First-principles data

Sc(ClO₂)₃ (R32) / r2SCAN, of the electrons alone, at long wavelengths / refractive index (RI): 1.548 / double refraction: 0.254
Ga2Al3 (Pmmm) / a learned potential, on a structure that the potential relaxed and DFT didn't / volume of the MLFF-optimized structure without DFT optimization: 18.39 Å³/atom / MLIP formation energy (MLIP-relaxed structure, no DFT relaxation): 0.070 eV per atom / energy relative to competing phases from a machine-learning potential, on a geometry optimized with the potential but not with DFT: 70 meV atom⁻¹